First-principles data

the aqueous cleavage of the Ge-Cl bond of Ge(OH)3-Cl by HCl, 3 further explicit waters, etchant at 1 mol/L, its parts already together, associative path
functional: ωB97M-V/C-PCM//B3LYP-D4
remark: this method missed its lab check; the change with temperature is unreliable
log10 of the Eyring rate per bond in s⁻¹ (80 °C, 1 mol/L of preassociated etchant): 8.4

bixbyite In2O3 (space group Ia-3), Ag on In's site, on the In site with 6 O neighbours at a mean 2.18 Å, net spin 0 μB at charge +2 and 1 μB at charge +1
functional: DD-r²SCAN
mass-weighted displacement ΔQ between the charge states (+2/+1): 1.99 amu^½ Å
largest displacement of an atom between the charge states (+2/+1): 0.23 Å

a-InGaZnO (In:Ga:Zn = 2:3:1), In atom (bonded to 6 O; 3.52 Å from the defect) at an O vacancy (charge +2; the missing O was bonded to 1 In and 2 Ga; nearest metals Ga at 2.3 Å, Ga at 2.4 Å, In at 2.6 Å, Zn at 2.8 Å and Ga at 3.1 Å)
functional: r2SCAN
remark: such values missed their lab check, which had only other elements; a learned potential made the glass; includes a lasting rearrangement of the glass
quadrupole coupling C_Q of ¹¹⁵In: 141 MHz
field-gradient asymmetry η: 0.73

INT2 structure on the aqueous-phase pathway for Si–N scission of SiF$_3$-N(CH$_3$)$_2$ (a molecular model of SiCN) by the HF$_2$⁻ anion, 3 further explicit waters, etchant at 1 mol/L, associative path; at this point: adduct
functional: B3LYP-D4/C-PCM
Si-N distance (bond to the leaving group): 1.929 Å

Hf(NH$_2$)I$_3$* dissociation into HfI$_3$* and NH$_2$* on the Hf/N-terminated HfN(100) surface
functional: r²SCAN+rVV10//rev-vdW-DF2
remark: the same calculation in rev-vdW-DF2 missed its lab check
activation barrier from the adsorbed reactant: 1.49 eV

tetragonal SrTiO3 (space group I4/mcm), Ir on Ti's site, charge +1, spin 1, about C1 symmetry, nucleus: Sr with 12 O at 2.64 to 2.87 Å, 3.4 Å from the atom with the most spin
functional: DD-PBE0 on HSE06 geometries
remark: some of the distortion may be the host's own; the isotropic part lacks core polarization
isotropic ⁸⁷Sr hyperfine coupling a: -0.79 MHz
axial ⁸⁷Sr hyperfine coupling b (A∥ = a + 2b): -0.19 MHz

N dangling bond (backed by two Si) with added H near the interface of Si$_3$N$_4$ on the polar faces of Al$_{0.25}$Ga$_{0.75}$N, 4.6 Å into the amorphous Si3N4 from interface 2, the N face, (000-1), of Al0.25Ga0.75N against Si3N4
functional: r2SCAN
remark: one site in one model; a lower structure may be missing; the defect moves or rebonds away from this site; not checked against measurements
binding energy (positive if bound) relative to interstitial H 5.7 Å into the amorphous Si3N4 (Fermi level at the CBM of Al0.25Ga0.75N): 0.01 eV

dimerized Si$_{0.5}$Ge$_{0.5}$(100)-(2×1) with all dimer atoms singly capped by chlorine, etch step (*Si)GeCl3 + *Ge-Cl → *Si + *Ge + GeCl4(g) (GeCl4 leaving, with a neighbour's Cl; once the site has reacted with 2 Cl2), at the Ge that starts bonded to Cl at 2.18, Cl at 2.18, Cl at 2.19, Cl at 2.78 and Si at 2.53 Å, whose 2.53 Å bond breaks, 1.22 nm² cell
functional: r²SCAN+rVV10
remark: includes the strain of a crowded layer; one random arrangement of the alloy; the saddle covers only a later part of the step
Ge-Cl distance at the transition state (a bond that the reaction forms): 2.59 Å
Ge-Cl distance at the transition state (a bond that the reaction breaks): 2.41 Å
Ge-Si distance at the transition state (a bond that the reaction breaks): 5.50 Å

bare cubic TaN(100), distorted, N atom (bonded to 2 C and Zr, and to Ta of the surface; N-C 1.47 to 1.48 Å, N-Zr 2.33 Å, N-surface Ta 2.33 Å; one of 2 alike) of intact adsorbed Zr(NEtMe)4, coverage 0.65 per nm²
functional: RPBE ΔSCF on r²SCAN+rVV10 geometries
remark: its lab check passed, but had no case like this; the thin slab distorts; the surface is metastable, as it has a lower form; the slab is probably too thin, so it may be 0.4 eV off; the hole is probably overscreened in this small cell
core-level N 1s binding energy (from the Fermi level, calibrated to one measured line): 399.02 eV
core-level N 1s binding-energy shift (relative to the substrate's own line): 0.57 eV

isolated C adatom on single-layer MoSe$_2$
functional: HSE06+D3(BJ)//r²SCAN+rVV10
remark: not checked against measurements; the adatom is metastable, as it's lower once it enters or rearranges the surface
adsorption energy from the free atom (negative if bound): -4.114 eV

Ni(PF$_3$)$_4$ on the Al-terminated (100) surface of NiAl
functional: rev-vdW-DF2
remark: some starts fell apart, so it may be short-lived
zero-point energy change on adsorption: 0.01 eV
net Bader charge on the adsorbate: -0.16 e
work function change on adsorption (one adsorbate per 1.49 nm²): -0.05 eV
highest harmonic wavenumber of the adsorbate: 890 cm-1

clean wurtzite ZnO(10$\bar{1}$0), gain peak (mostly the Mo-O stretch of O bonded to Mo) in the infrared difference spectrum (after less before, reacting groups only, field normal to the surface, 20 cm-1 line width) of the step MoO2Cl2 → MoO2Cl* + Cl*, 1.3 nm² cell
functional: r²SCAN+rVV10
remark: such values missed their lab check in r2SCAN+rVV10; the product may have lower forms
harmonic wavenumber: 1039 cm-1

CoAl (space group Pm$\bar{3}$m), in tension along [100], other stresses relaxed
functional: RPBE
true tensile stress (at 15% tensile strain): 13.6 GPa
true tensile stress (at 17.5% tensile strain): 14.5 GPa
true tensile stress (at 20% tensile strain): 15.6 GPa
true tensile stress (at 22.5% tensile strain): 17.0 GPa
true tensile stress (at 25% tensile strain): 18.6 GPa

RuO$_4$ adsorbed on Ru(10$\bar{1}$5) with an H precoverage of 14.8 nm⁻², 1.35 nm² cell
functional: rev-vdW-DF2
remark: the layer rearranges into a higher form than its reference, and a lower one may exist; the layer has a lower arrangement that the search missed
shortest bond from adsorbate Ru to surface Ru: 2.49 Å
shortest bond from adsorbate O to surface Ru: 1.98 Å
longest Ru-O bond length within the adsorbate: 2.08 Å

NiCl$_2$(10$\bar{1}$4) with a single NiCl$_2$ unit added, reaction Ni(OCH3)* + Cl* + CH3OH(g) → Ni(OCH3)2* + HCl(g) at the added Ni atom (originally bonded to 4 Cl), 1.44 nm² cell
functional: RPBE//r²SCAN+rVV10
remark: not checked against measurements; its electronic state is in doubt
reaction energy of the ligand's uptake: 0.46 eV

single Mo adatom on graphene under 1.5% of biaxial tension
functional: rev-vdW-DF2
remark: the same calculation in r2SCAN+rVV10 missed its lab check on barriers; the search for paths was incomplete; a lower route may have been missed; a saddle lies slightly off the traced path; assumes that the spin changes freely along the path; functionals disagree on its spin
hopping diffusion barrier in the easiest direction: 0.315 eV